Computed values

According to HSEsol, vanadium substituting for antimony in SnSb₂Te₄ (R3̄m) (1 in every 8 substituted) has a theoretical widest band gap in the vicinity of the Fermi level of 0.399 eV, a theoretical energy separation between the highest filled and lowest empty states of 0.000 eV and a largest atomic spin magnetic moment of 2.573 Bohr magnetons.
At the r2SCAN meta-GGA level, Ti₄Ir₃ (P1̄) shows a unit cell dimension a of 5.369 Å, a cell parameter along the b axis of 6.812 Å and a c-axis lattice parameter of 6.872 Å.